With rev-vdW-DF2, we obtain for Pd3AlPb2Br2 [Imm2] (at 1.5 GPa) a longest Br–X distance (X = first-shell neighbor) of 2.882 Å and a relative volume change of -4.877 %.
Calculations on beta-SiBr4 (at 1.5 GPa) with r2SCAN+D3(BJ) yield a longest Br–X distance (X = first-shell neighbor) of 2.189 Å and a relative volume change of -12.06 %.
Calculations on YTlBr4 [Cmmm] (+1.5% uniaxial strain along [001]) with GGA-PBEsol yield a longest Br–X distance (X = first-shell neighbor) of 2.835 Å and a mean lateral strain ε_lat of -0.486 %.
Calculations on ordered CsGeBr1.5I1.5 [Pmmm] (at 0.5 GPa) with GGA-PBE yield a longest Br–X distance (X = first-shell neighbor) of 2.911 Å and a relative volume change of -2.323 %.
With GGA-PBEsol, we obtain for In2BiBr [Imm2] a longest Br–X distance (X = first-shell neighbor) of 3.011 Å.
With GGA-PBEsol, we obtain for ordered LiCl0.75Br0.25 [C2/m] (+3% biaxial strain in the (001) plane) a longest Br–X distance (X = first-shell neighbor) of 2.715 Å and a strain along the (001) plane normal of -1.718 %.